DFT results

Formula & Space group & Case & Functional & Remark & Substitution energy [eV] \\
\hline
chalcopyrite CuAlSe2 & #122 & point defect S_Se, 1 in 16 & optB88-vdW & doubtful: it includes the strain energy of another functional's geometry & -0.68 \\
Ta2Nb2TiC5 & #160 & point defect Hf_Nb (site 2 of 2), 1 in 8 & hybrid DFT (HSE06) & - & -0.64 \\
TiIrCo2 & #123 & point defect Hf_Ti, 1 in 8 & DFT (r2SCAN) & doubtful & 0.25 \\
PdIn & Pm-3m & W substituting for In, 1 in 16 & hybrid DFT (HSE06) & - & 3.83 \\
Al2PSb & Pmc21 & Zn substituting for Al (site 2 of 2), 1 in 16 & N12 & - & 0.59 \\
YB4 & #127 & point defect Te_B (site 2 of 3), 1 in 32 & DFT-PBEsol & - & 5.14 \\
A15 Nb3Ge & - & point defect Ni_Nb, 1 in 24 & SOGGA & - & -0.03 \\
HfSnS4 & #156 & point defect Lu_Hf (site 1 of 2), 1 in 6 & vdW-DF2 & doubtful & 0.38 \\